With one-shot HSE06 on r2SCAN+rVV10 orbitals and geometries, we obtain for a freestanding HfO2 membrane with (101) faces and 6 cation layers, derived from the tetragonal P42/nmc polymorph (indexed on a 3.6 × 3.6 × 5.2 Å cell, with 2 H2O taken up on each face, doped with 2 N for O and 1 O vacancy per 45 Å² cell, dopants in the outermost cation layer at the face with the lower vacuum level before doping) (remark: not checked against measurements; the doped film is only metastable; sensitive to the arrangement of H; the k-mesh can miss a band edge) a surface ionization energy, face with the higher undoped-film vacuum level of 6.32 eV, an ionization potential, face with the lower vacuum level before doping of 5.90 eV, an electron affinity at the face with the higher vacuum level before doping of 1.59 eV, an electron affinity at the face with the lower vacuum level before doping of 1.16 eV and a computed energy band gap (counting any surface states) of 4.73 eV.
With r2SCAN+rVV10, we obtain for a free-standing (001) film of 6 cation layers cut from monoclinic (P21/c) Hf0.5Zr0.5O2 (Hf and Zr in alternate planes, 2×1 cell, bare, doped with 1 Zn for Hf and 1 O vacancy per 53 Å² cell, dopants in the middle layers) (remark: not checked against measurements; the k-mesh can miss a band edge) a surface ionization energy, face with the higher undoped-film vacuum level of 8.09 eV, an ionization potential, face with the lower vacuum level before doping of 7.34 eV, an electron affinity at the face with the higher vacuum level before doping of 4.06 eV, an electron affinity at the face with the lower vacuum level before doping of 3.32 eV and a computed energy band gap (counting any surface states) of 4.03 eV.
With r2SCAN+rVV10, we obtain for an unsupported (100) thin film of fluorite-structured CeO2 (Fm-3m) with 6 cation layers (each face losing 1 O per 29 Å² and gaining 2 Cl for every O lost) (remark: not checked against measurements; the k-mesh can miss a band edge) an energy from the valence band maximum to the vacuum level (average of both surfaces) of 8.17 eV, an average electron affinity (EA) of the top and bottom surfaces of 6.80 eV and a computed energy band gap (counting any surface states) of 1.37 eV.
Calculations on a Pbcn ZrO2 (010) slab in vacuum (6 cation layers) (Miller indices referred to a 5.0 × 5.6 × 5.2 Å cell, 2 H2O adsorbed per 26 Å² surface cell on each side) with r2SCAN+rVV10 (remark: the same calculation in HSE06 missed its lab check; the Pbcn crystal isn't quite a minimum; it may have no barrier to the lower form; sensitive to the arrangement of H; only metastable; the k-mesh can miss a band edge) yield an ionization energy (IE) from the bulk VBM to the mean vacuum level of the two faces of 6.29 eV.
Calculations on a free-standing α-Ga2O3(10-10) slab (corundum, R-3c) with 9 cation layers (indexing cell: 5.0 × 5.0 × 13.4 Å, adsorbates: none) with one-shot HSE06 on r2SCAN+rVV10 orbitals and geometries (remark: not checked against measurements; the k-mesh can miss a band edge) yield an energy from the valence band maximum to the vacuum level (average of both surfaces) of 7.97 eV, an average electron affinity (EA) of the top and bottom surfaces of 4.33 eV and a computed energy band gap (counting any surface states) of 3.64 eV.
Calculations on a free-standing (001) film of 6 cation layers cut from polar orthorhombic (Pca21) ZrO2 (polar axis c, 1×2 cell, with 2 × (OH⁻ added on the positive face and H⁺ added on the negative face), doped with 2 La for Zr and 1 O vacancy per 53 Å² cell, dopants in the outermost cation layer at the polarization's positive face) with r2SCAN+rVV10 (remark: not checked against measurements; sensitive to the arrangement of H; the k-mesh can miss a band edge) yield an ionization energy (IE) of the surface toward which the polarization points of 6.09 eV, an IE of the P⁻ face of 5.49 eV, an E_vac − E_CBM at the positive polar face of 2.29 eV, an electron affinity χ of the negatively poled surface of 1.69 eV and a computed energy band gap (counting any surface states) of 3.80 eV.
With one-shot HSE06 on r2SCAN+rVV10 orbitals and geometries, we obtain for a free-standing (110) film of 4 cation layers cut from α-PbO2-type (Pbcn) TiO2 (indexed on a 4.5 × 5.5 × 4.9 Å cell, with 2 HF taken up on each face per 35 Å² cell) (remark: not checked against measurements; sensitive to the arrangement of H; the k-mesh can miss a band edge) an energy from the valence band maximum to the vacuum level (average of both surfaces) of 8.89 eV.
Calculations on a freestanding Hf0.5Zr0.5O2 membrane with (100) faces and 8 cation layers, derived from the tetragonal P42/nmc polymorph (Miller indices referred to a 3.6 × 3.6 × 5.2 Å cell, alternating Hf and Zr planes, 5 H2O adsorbed per 37 Å² cell on each surface) with r2SCAN+rVV10 (remark: the same calculation in HSE06 missed its lab check; it may have no barrier to the lower form; some molecules are loosely bound and turn easily; sensitive to the arrangement of H; only metastable; the k-mesh can miss a band edge) yield an ionization energy (IE) from the bulk VBM to the mean vacuum level of the two faces of 6.01 eV.
With r2SCAN+rVV10, we obtain for a free-standing (001) slab of polar orthorhombic (Pca21) ZrO2 with 6 cation layers (c-axis polarization, (1×2) surface cell, passivated with 2 OH⁻ at the positive polar face and 2 H⁺ at the negative polar face, 1 Al on Zr sites plus 1 F on O sites in a 53 Å² cell, dopants mid-film) (remark: not checked against measurements; sensitive to the arrangement of H; the k-mesh can miss a band edge) an ionization energy (IE) of the surface toward which the polarization points of 6.71 eV, an IE of the P⁻ face of 7.27 eV, an E_vac − E_CBM at the positive polar face of 2.68 eV, an electron affinity χ of the negatively poled surface of 3.24 eV and a computed energy band gap (counting any surface states) of 4.03 eV.
With one-shot HSE06 on r2SCAN+rVV10 orbitals and geometries, we obtain for a free-standing (001) slab of polar orthorhombic (Pca21) ZrO2 with 6 cation layers (polar c axis, 1×2 cell, 2 OH⁻ on the P+ face and 2 H⁺ on the P− face, 2 Y_Zr + 1 V_O per 53 Å² cell, Y in the outermost cation layer of the P− face) (remark: not checked against measurements; includes a lasting rearrangement of the host; sensitive to the arrangement of H; the k-mesh can miss a band edge) an ionization energy (IE) of the surface toward which the polarization points of 7.40 eV, an IE of the P⁻ face of 7.29 eV, an E_vac − E_CBM at the positive polar face of 2.21 eV, an electron affinity χ of the negatively poled surface of 2.10 eV and a computed energy band gap (counting any surface states) of 5.19 eV.